DFT results

## HfLa3Tl3Se8 (R-3m)
r²SCAN+rVV10 results
formation energy: -1.59 eV per atom

## NaSe2 (I-42d)
r²SCAN+rVV10 results
formation energy: -0.68 eV per atom

## GaPt2SrSi (P4/nmm)
r²SCAN results
formation energy: -0.97 eV per atom

## La2GeP (Cmcm)
r²SCAN+rVV10 results
formation energy: -1.38 eV per atom

## MgCeSbN (P4/nmm)
r²SCAN results
formation energy: -1.13 eV per atom

## PaPbTl2Cl8 (Pmmm)
r²SCAN+rVV10 results
formation energy: -1.69 eV per atom

## U2PuO6 (Immm)
r²SCAN+U results
formation energy: -3.66 eV per atom

## CuNi3Si6 (R-3m)
r²SCAN results
formation energy: -0.31 eV per atom